Formula; Space group; Functional; Result
Sc6SiSe5; #12; RPBE; RPBE adsorption energy of N -0.70 eV
Zr3Zn2Si3; #51; r2SCAN; "density 5.98 g/cc; signed distance to the hull of all other phases (positive above) 72 meV per atom; cohesive energy of the solid 4.92 eV per atom; density of states at the Fermi level 0.33 per eV per atom"